Computed values

Crystal; Space group; Theory; Result
GaRuCoHf; F-43m; DFT-r2SCAN; "CIELAB lightness 74; CIELAB a* 5; color parameter b* -2; CIE 1976 a,b chroma 6"
Nb3LaBa4O12; Fmm2; DFT-r2SCAN; N(E_F) 0.15 per eV per atom
ZnPt5Ti4; P4/mmm; DFT-r2SCAN; N(E_F) 0.45 per eV per atom
Tc2RbF11; Ibam; r²SCAN shifted to the HSE06 gap; "computed optical absorption onset relative to E_g 0.01 eV; direct absorption onset at α = 10 μm⁻¹ 2.38 eV; direct absorption coefficient at 589 nm 0.00 per μm; theoretical maximum power conversion efficiency of a 0.5 μm thick solar cell from direct absorption 3.7 %"